Computed values

InAs:Sn (F-43m, N_Sn = 6.6×10²⁰ cm⁻³, 3.7% of In sites), periodic array of neutral dopants, at the undoped r2SCAN+rVV10 lattice, no spin-orbit coupling by r2SCAN (remark: not checked against measurements) => εF − εc for rigid undoped-host bands at matched electron concentration 1.344 eV, N(EF) of the undoped host with rigid bands filled to the same electron concentration 3.5e+21 per eV per cm³
hydrogenated amorphous silicon carbide (SiC:H) with 42% H (modelled as Si40C44H60), one CO molecule, at one cell's lowest site, centred 2.43 Å from the nearest atom of the undisturbed glass, closest contact C to H 2.40 Å by rev-vdW-DF2 on r²SCAN+rVV10 geometries (remark: not checked against measurements; the glass is a bond-switching model; for the intact gas, which may also react with the glass) => binding energy of the dissolved species in the host (free gas as zero, negative if bound) -0.21 eV
cubic Al3Sc (Pm-3m, #221), aluminum-on-scandium antisite by r2SCAN => point-defect relaxation volume from a 216-site supercell calculation -0.8 Å^3, distance from the point-defect atom to the closest aluminum atom 2.84 angstrom, Bader charge of the Al defect atom 0.20 e
hydroxyl-terminated monoclinic HfO2(001) with 7.6 bridging OH/nm², loaded with 5.7 HCl/nm², 1.05 nm² cell by HSE06//r²SCAN+rVV10 (remark: a rebuilt layer, which a real surface needn't reach) => E_HOMO of the slab (vs. vacuum level) -8.85 eV, CBM of the slab vs. vacuum -3.72 eV
amorphous InGaZnO4 of low density (5.24 g/cm³), O vacancy (charge +1; the missing O was bonded to 2 Ga and 1 Zn; nearest metals Ga at 1.8 Å, Zn at 2.1 Å, Ga at 2.7 Å, Zn at 3.1 Å and Zn at 3.6 Å) by HSE06 on r²SCAN geometries (remark: not checked against measurements; a learned potential made the glass; this form is never the stable one in HSE06) => standard deviation of the full EPR spectrum due to In, Ga and H hyperfine splittings 111.7 mT, overall ESR hyperfine broadening from In, Ga and H nuclei (standard deviation σ, single dominant nucleus excluded) 7.9 mT, participation ratio (PR) of the spin density as a fraction of a roughly 170-atom cell 0.023
the fifth transition state in the aqueous cleavage of the Si-N bond of Si(NH2)2F-NHSiH3 (a cluster model of silicon nitride) by acid hydrolysis with H3O⁺, 6 further explicit waters, etchant at 1 mol/L, associative path; at this point: H transfer by B3LYP-D4/C-PCM => Si-N bond distance (bond to the leaving group) 1.806 angstrom, magnitude of the imaginary vibrational frequency 459 1/cm
amorphous In-Ga-Zn oxide (In:Ga:Zn = 1:3:2), Zn atom (bonded to 3 O at 1.87 to 1.95 Å), defect-free, quenched sample 3 by r²SCAN with semicore states (remark: such values missed their lab check; a learned potential made the glass) => ⁶⁷Zn quadrupolar coupling constant C_Q 46.7 MHz
Sc + Sb system (two neutral atoms in free space), lowest electronic state found, relative to the separate atoms by scalar-relativistic ωB97M-V (remark: not checked against measurements) => interatomic potential energy U(r) at r = 1.2 Å 78.22 eV, interatomic potential energy U(r) at r = 1.3 Å 52.95 eV, interatomic potential energy U(r) at r = 1.4 Å 35.63 eV, interatomic potential energy U(r) at r = 1.5 Å 23.97 eV, interatomic potential energy U(r) at r = 1.6 Å 16.05 eV, interatomic potential energy U(r) at r = 1.8 Å 6.496 eV
Si0.5Ge0.5(100)-(2×1), with one H on each dimer atom, surface Ge atom (bonded to H and 2 Ge, and to Ge of the adsorbate; level with the adsorbate-free surface's top heavy atom) beside reacted GeCl4 (split into Cl3Ge (on Ge) and Cl (on Si)), coverage 0.82 per nm² by PBEsol ΔSCF on r²SCAN+rVV10 geometries (remark: its lab check passed, but had no case like this; one random arrangement of the alloy; a 3p hole stands in for the 3d one; other products may be lower) => Ge 3d5/2 binding energy (referenced to the vacuum level of the adsorbate-free surface, calibrated to one measured line) 34.07 eV, Ge 3d5/2 BE shift from the substrate signal 0.38 eV
a-In-Ga-O (cation ratio In:Ga = 3:1), In atom (bonded to 6 O; to 5 O without the defect; 2.81 Å from the defect) at interstitial H (charge +1; as a hydroxyl; nearest metals In at 2.6 Å, In at 2.7 Å, In at 2.8 Å, In at 2.9 Å and In at 3.0 Å) by r2SCAN (remark: such values missed their lab check, which had only other elements; a learned potential made the glass; includes a lasting rearrangement of the glass) => ¹¹⁵In NMR quadrupolar coupling parameter C_Q -250 MHz, quadrupolar asymmetry 0.67
gaseous ZnMe(dmae)⁺, doublet, rearranged, cation of: (2-dimethylaminoethoxo)(methyl)zinc by ωB97X-D3(BJ) => zero point energy (ZPE) 4.881 eV
benzaldehyde adsorbed on bare RuO2(110), coverage 0.85 per nm², intact by vdW-DF2 (remark: the same calculation in r2SCAN+rVV10 missed its lab check) => adsorption energy E_ads (negative = exothermic) -1.52 eV
post-reactive complex for SiCl(CH3)3 + Si(OH)(OSiH3)3 → Si(OH)(CH3)3 + SiCl(OSiH3)3 (gas phase), singlet; second reactant: a molecular model of a lone silanol; surface modeled: silica by r²SCAN-D4//ωB97X-D3(BJ) (remark: not checked against measurements) => enthalpy minus the summed enthalpies of the isolated reactants, all at 298 K -1.5 kJ/mol
gaseous OsO2 by PBE0-D3(BJ) => Os-O bond distance, center to ligand 1.676 angstrom, IAO charge on the central Os 1.17 e, QTAIM charge on the central Os 1.52 e
adsorbed CH3OH on Rh(111) with preadsorbed Cl at 6.0 atoms/nm², 1.01 nm² cell by optB88-vdW//rev-vdW-DF2 (remark: the same calculation in rev-vdW-DF2 missed its lab check on clean surfaces) => E_ads (negative if bound) -0.85 eV, change in adsorption energy relative to the clean surface (positive = weaker binding) -0.16 eV
a-SiCN:H with 21 at.% H (modeled as Si46N32C26H28), reaction Si-N + H2O → Si-OH + H-N of one molecule with one Si-N bond, at one 1.79 Å bond picked as typical, with the attacked Si bonded to 4 N, and the leaving N to 3 Si at angles of 115° and 124° to the bond, at the transition state by r²SCAN+rVV10 (remark: the glass is a bond-switching model) => partial-Hessian imaginary frequency (remaining host atoms fixed) 390 1/cm, Si(attacked)–N(leaving) distance 2.08 angstrom, Si···O separation of the attacked centre and the guest molecule's O 1.90 angstrom, separation of the migrating hydrogen from the molecule-derived oxygen 1.21 angstrom, N···H distance (leaving atom to transferred atom) 1.22 angstrom
F on O's site in amorphous In-Ga-Zn oxide (In:Ga:Zn = 2:1:2), at an O site originally bonded to Ga at 1.82 Å, Ga at 1.85 Å, Zn at 1.98 Å, Fermi level at the conduction band minimum, against ½F2 and ½O2 by DD-PBE0 (remark: a learned potential made the glass; not checked against measurements; one site in one model) => E_f (q = +1) -0.48 eV
cadmoselite (CdSe), sodium replacing cadmium by HSE06 (remark: spin-orbit coupling matters here, and is left out; a charge may not be stable; not checked against measurements) => (+1/0) CTL above the VBM 0.08 eV, donor ionization energy (+1/0) 1.51 eV
gas-phase ion-pair formation e⁻ + BH2(OiPr) → BH2⁻ + OiPr⁺ (rearranged) + e⁻ by r²SCAN-D4//ωB97X-D3(BJ) (remark: not checked against measurements; a ground state's spin is unsure) => thermochemical threshold Eth(0 K) 10.95 eV
α-cristobalite SiO2(101) with 4.9 single silanols per nm², band of the Si-O stretch of OH bonded to Si (mixed with the motion of the slab's own bonds; bend of OH bonded to Si; the highest in wavenumber of 3 such; one mode per cell) at the reacting site after the step O-H* + Si(nPr)(OMe)3 → O-Si(nPr)(OMe)2* + MeOH, 1.6 nm² cell by PBEsol (remark: not checked against measurements; the product may have lower forms) => IR band intensity per simulation cell (electric field along the surface normal) 9.4 km/mol
Rb + Cs system (two neutral atoms in free space), lowest electronic state found, relative to the separate atoms by scalar-relativistic LDA (remark: not checked against measurements) => interatomic potential energy U(r) at r = 2.4 Å 2.763 eV, interatomic potential energy U(r) at r = 2.6 Å 1.384 eV, interatomic potential energy U(r) at r = 2.8 Å 0.628 eV, interatomic potential energy U(r) at r = 3 Å 0.184 eV, interatomic potential energy U(r) at r = 3.25 Å -0.160 eV, interatomic potential energy U(r) at r = 3.5 Å -0.377 eV
aqueous cleavage of the Si-Si bond of SiH2(OH)-SiH2CH3 (a cluster model of carbon-doped silicon) by HF2⁻, 3 further explicit waters, etchant at 1 mol/L, associative path by LC-ωPBE-D3(BJ)/SMD//B3LYP-D4 (remark: this method missed its lab check) => complexation free energy at 25 °C (reactant complex minus separated reactants) 22.9 kJ/mol, Gibbs free energy of the first transition state (Si-F bond formation) relative to the separated reactants at 25 °C 66.2 kJ/mol, ΔG(INT) vs. separated reactants (adduct, 25 °C) 38.3 kJ/mol, relative Gibbs energy of TS2 at 25 °C (Si-Si bond cleavage and 2 H transfers, separated reactants = 0) 110.4 kJ/mol, relative Gibbs energy of the post-reaction complex (25 °C, separated reactants as zero) -95.2 kJ/mol
tetragonal (P42/nmc) ZrO2 with Al on 6.25% of the cation sites, Ga on 6.25% of the cation sites and compensating vacancies on 3.12% of the O sites, stress-free, one quasi-random Zr28Al2Ga2O62 cell by r²SCAN+rVV10 (remark: the tetragonal cell is distorted, and is tetragonal only on average) => mean Al charge state from Bader partitioning, positive for electron loss 2.59 e, mean Zr charge state from Bader partitioning, positive for electron loss 2.69 e, mean Ga charge state from Bader partitioning, positive for electron loss 2.00 e, mean O charge state from Bader partitioning, positive for electron loss -1.36 e
iPrOH adsorbed on bare TiN(100), coverage 0.86 per nm², intact by rev-vdW-DF2 (remark: the same calculation in r2SCAN+rVV10 missed its lab check) => adsorption energy E_ads (negative = exothermic) -0.82 eV